Simulation summary

Calculations on Heusler InCu2Sc (at the r2SCAN equilibrium geometry) with r²SCAN + Boltzmann transport with a constant relaxation time (remark: this method missed its lab check on Hall coefficients for a constant mean free path; the mean Hall coefficient's sign depends on the scattering that is assumed) yield an ordinary Hall coefficient for ωcτ ≪ 1 at 295 K (RH < 0 for electrons) of -0.264 ×10⁻¹⁰ m³/C.
Calculations on ZrCuSiP in P4/nmm (r2SCAN structure) with r²SCAN + Boltzmann transport with a constant mean free path (remark: this method missed its lab check; a component's sign depends on the scattering that is assumed; the bands' parts of the mean Hall coefficient nearly cancel, so unequal scattering could change even its sign; so anisotropic that a polycrystal's value can lie far from the mean) yield a weak-field ordinary Hall coefficient at 295 K with the magnetic field along the a axis of -12.1 ×10⁻¹⁰ m³/C, a 295 K low-field ordinary Hall coefficient (B along c, electrons negative, holes positive) of -0.742 ×10⁻¹⁰ m³/C and an ordinary Hall coefficient R0 in the weak-field limit at 295 K, averaged over directions (negative for electron-like carriers) of -8.32 ×10⁻¹⁰ m³/C.
Calculations on Y2MgGe2 (yttrium magnesium germanide) in P4/mbm (at the r2SCAN equilibrium geometry) with LAK + Boltzmann transport with a constant mean free path (remark: the same calculation in r2SCAN missed its lab check) yield a weak-field ordinary Hall coefficient at 295 K with the magnetic field along the a axis of -2.99 ×10⁻¹⁰ m³/C, a 295 K low-field ordinary Hall coefficient (B along c, electrons negative, holes positive) of 18.2 ×10⁻¹⁰ m³/C and an ordinary Hall coefficient R0 in the weak-field limit at 295 K, averaged over directions (negative for electron-like carriers) of 4.05 ×10⁻¹⁰ m³/C.
Calculations on the Pd-Ga compound Pd2Ga in Pnma (r2SCAN-relaxed structure, b < a < c) with LAK + Boltzmann transport with a constant mean free path (remark: the same calculation in r2SCAN missed its lab check) yield a weak-field ordinary Hall coefficient at 295 K with the magnetic field along the a axis of 0.814 ×10⁻¹⁰ m³/C, an ordinary Hall coefficient R0 at 295 K in a weak field parallel to b (negative for electron-like carriers) of -0.177 ×10⁻¹⁰ m³/C, a 295 K low-field ordinary Hall coefficient (B along c, electrons negative, holes positive) of 1.21 ×10⁻¹⁰ m³/C and an ordinary Hall coefficient R0 in the weak-field limit at 295 K, averaged over directions (negative for electron-like carriers) of 0.616 ×10⁻¹⁰ m³/C.
Calculations on K3Au5Tl in Imma (r2SCAN structure, axes a < c < b) with r²SCAN + spin-orbit coupling + Boltzmann transport with a constant relaxation time (remark: the same calculation in r2SCAN missed its lab check on Hall coefficients for a constant mean free path) yield a weak-field ordinary Hall coefficient at 295 K with the magnetic field along the a axis of -22.6 ×10⁻¹⁰ m³/C, an ordinary Hall coefficient R0 at 295 K in a weak field parallel to b (negative for electron-like carriers) of -8.12 ×10⁻¹⁰ m³/C, a 295 K low-field ordinary Hall coefficient (B along c, electrons negative, holes positive) of 0.618 ×10⁻¹⁰ m³/C and an ordinary Hall coefficient R0 in the weak-field limit at 295 K, averaged over directions (negative for electron-like carriers) of -10.0 ×10⁻¹⁰ m³/C.
Calculations on the Pt-Ga compound Pt2Ga3 in P-3m1 with r²SCAN + Boltzmann transport with electron-phonon scattering (remark: this method missed its lab check on Hall coefficients for a constant mean free path) yield a weak-field ordinary Hall coefficient at 295 K with the magnetic field along the a axis of 5.61 ×10⁻¹⁰ m³/C, a 295 K low-field ordinary Hall coefficient (B along c, electrons negative, holes positive) of 4.89 ×10⁻¹⁰ m³/C, an ordinary Hall coefficient R0 in the weak-field limit at 295 K, averaged over directions (negative for electron-like carriers) of 5.37 ×10⁻¹⁰ m³/C and a 295 K Hall mobility calculated from directional means (phonon scattering only) of 24 cm²/Vs.
With HSE06 + Boltzmann transport with a constant mean free path, we obtain for IrPdB (iridium palladium boride) in Fdd2 (r2SCAN-relaxed structure, c < a < b) (remark: the same calculation in r2SCAN missed its lab check) a weak-field ordinary Hall coefficient at 295 K with the magnetic field along the a axis of -6.18 ×10⁻¹⁰ m³/C, an ordinary Hall coefficient R0 at 295 K in a weak field parallel to b (negative for electron-like carriers) of -0.009 ×10⁻¹⁰ m³/C, a 295 K low-field ordinary Hall coefficient (B along c, electrons negative, holes positive) of 0.193 ×10⁻¹⁰ m³/C and an ordinary Hall coefficient R0 in the weak-field limit at 295 K, averaged over directions (negative for electron-like carriers) of -2.00 ×10⁻¹⁰ m³/C.
Calculations on LaRuGe3 (lanthanum ruthenium germanide) in I4mm (at the r2SCAN equilibrium geometry) with HSE06 + Boltzmann transport with a constant relaxation time (remark: the same calculation in r2SCAN missed its lab check on Hall coefficients for a constant mean free path) yield a weak-field ordinary Hall coefficient at 295 K with the magnetic field along the a axis of 1.83 ×10⁻¹⁰ m³/C, a 295 K low-field ordinary Hall coefficient (B along c, electrons negative, holes positive) of 3.73 ×10⁻¹⁰ m³/C and an ordinary Hall coefficient R0 in the weak-field limit at 295 K, averaged over directions (negative for electron-like carriers) of 2.46 ×10⁻¹⁰ m³/C.
With r²SCAN + spin-orbit coupling + Boltzmann transport with a constant relaxation time, we obtain for orthorhombic Mo2C (r2SCAN-optimized geometry with lattice parameters a < c < b) (remark: the same calculation in r2SCAN missed its lab check on Hall coefficients for a constant mean free path) a weak-field ordinary Hall coefficient at 295 K with the magnetic field along the a axis of -3.73 ×10⁻¹⁰ m³/C, an ordinary Hall coefficient R0 at 295 K in a weak field parallel to b (negative for electron-like carriers) of -0.144 ×10⁻¹⁰ m³/C, a 295 K low-field ordinary Hall coefficient (B along c, electrons negative, holes positive) of -3.03 ×10⁻¹⁰ m³/C and an ordinary Hall coefficient R0 in the weak-field limit at 295 K, averaged over directions (negative for electron-like carriers) of -2.30 ×10⁻¹⁰ m³/C.
With LAK + Boltzmann transport with a constant relaxation time, we obtain for Ru2B3 (ruthenium boride) in P63/mmc (at the r2SCAN equilibrium geometry) (remark: the same calculation in r2SCAN missed its lab check on Hall coefficients for a constant mean free path; a component's sign depends on the scattering that is assumed) a weak-field ordinary Hall coefficient at 295 K with the magnetic field along the a axis of 3.50 ×10⁻¹⁰ m³/C, a 295 K low-field ordinary Hall coefficient (B along c, electrons negative, holes positive) of 0.666 ×10⁻¹⁰ m³/C and an ordinary Hall coefficient R0 in the weak-field limit at 295 K, averaged over directions (negative for electron-like carriers) of 2.56 ×10⁻¹⁰ m³/C.
Calculations on Sc3PbC (scandium lead carbide) in Pm-3m (at the r2SCAN equilibrium geometry) with LAK + Boltzmann transport with a constant relaxation time (remark: the same calculation in r2SCAN missed its lab check on Hall coefficients for a constant mean free path) yield an ordinary Hall coefficient for ωcτ ≪ 1 at 295 K (RH < 0 for electrons) of -4.21 ×10⁻¹⁰ m³/C.
With PBEsol + Boltzmann transport with a constant relaxation time, we obtain for NbNiB (niobium nickel boride) in Cmcm (r2SCAN-relaxed structure, c < a < b) (remark: the same calculation in r2SCAN missed its lab check on Hall coefficients for a constant mean free path; the mean Hall coefficient's sign depends on the scattering that is assumed; so anisotropic that a polycrystal's value can lie far from the mean) a weak-field ordinary Hall coefficient at 295 K with the magnetic field along the a axis of -0.433 ×10⁻¹⁰ m³/C, an ordinary Hall coefficient R0 at 295 K in a weak field parallel to b (negative for electron-like carriers) of -1.26 ×10⁻¹⁰ m³/C, a 295 K low-field ordinary Hall coefficient (B along c, electrons negative, holes positive) of -1.43 ×10⁻¹⁰ m³/C and an ordinary Hall coefficient R0 in the weak-field limit at 295 K, averaged over directions (negative for electron-like carriers) of -1.04 ×10⁻¹⁰ m³/C.